{"compound": "ScGe2SbSe5", "space_group": "P3m1", "system": "nanosheet, 1L", "method": "rSCAN", "direction-averaged hole mass m_h (harmonic mean) [m_e]": 0.368}
{"compound": "ordered Mg0.5Zn0.5Ge0.5Si0.5N2", "space_group": "P1", "method": "r2SCAN meta-GGA", "direction-averaged hole mass m_h (harmonic mean) [m_e]": 1.356, "enthalpy of mixing ΔH_mix from the P21 end members Zn2GeSiN4 and Mg2GeSiN4 [meV atom⁻¹]": -2.559}
{"compound": "ZnCd4MgSe3S3", "space_group": "Pm", "method": "BLYP", "direction-averaged hole mass m_h (harmonic mean) [m_e]": 0.335}
{"compound": "ZnCdMgS2O", "space_group": "Cmc2_1", "method": "DFT (PBE)", "direction-averaged hole mass m_h (harmonic mean) [m_e]": 0.630, "enthalpy of mixing ΔH_mix from the Cmc21 end members MgCdZnO3 and MgCdZnS3 [meV atom⁻¹]": 9.090}
{"compound": "Na3SbSe3S", "space_group": "R3m", "method": "DFT (PBE)", "direction-averaged hole mass m_h (harmonic mean) [m_e]": 0.783, "Hill shear modulus [GPa]": 6.16, "Hill-averaged Young's modulus [GPa]": 16.57, "highest Γ-point phonon frequency of the simulation cell [cm⁻¹]": 355.6, "enthalpy of mixing ΔH_mix from the I-43m end members Na3SbS4 and Na3SbSe4 [meV atom⁻¹]": -2.309, "Poisson's ratio (Voigt–Reuss–Hill average)": 0.346}
{"compound": "W4Se7S", "space_group": "R3m", "system": "sheet, 2 layers", "method": "r²SCAN+D3(BJ)", "direction-averaged hole mass m_h (harmonic mean) [m_e]": 1.173}
{"compound": "La2PbO4", "space_group": "Cmcm", "method": "BLYP", "direction-averaged hole mass m_h (harmonic mean) [m_e]": 1.359}
{"compound": "Ga3Al2InN6", "space_group": "P31m", "method": "r2SCAN meta-GGA", "direction-averaged hole mass m_h (harmonic mean) [m_e]": 0.529, "Hill shear modulus [GPa]": 107.7, "Hill-averaged Young's modulus [GPa]": 272.0, "highest Γ-point phonon frequency of the simulation cell [cm⁻¹]": 748.5, "enthalpy of mixing ΔH_mix from the P3m1 end members GaAlN2 and GaInN2 [meV atom⁻¹]": -24.03, "Poisson's ratio (Voigt–Reuss–Hill average)": 0.263}
{"compound": "CdZnCl4", "space_group": "C2/m", "method": "PBE+D3(BJ)", "remark": "doubtful", "direction-averaged hole mass m_h (harmonic mean) [m_e]": 1.401}
{"compound": "rhombohedral molybdenum disulfide", "system": "nanosheet, 2L", "method": "PBE+D2", "direction-averaged hole mass m_h (harmonic mean) [m_e]": 0.968}
{"compound": "ordered Cs0.5K0.5MgF3", "space_group": "Fm-3m", "method": "PBE+D3", "direction-averaged hole mass m_h (harmonic mean) [m_e]": 1.254}
{"compound": "GeSb2STe3", "space_group": "R3m", "method": "rev-vdW-DF2", "remark": "doubtful: the gap is so narrow that the bands may be inverted", "direction-averaged hole mass m_h (harmonic mean) [m_e]": 0.094}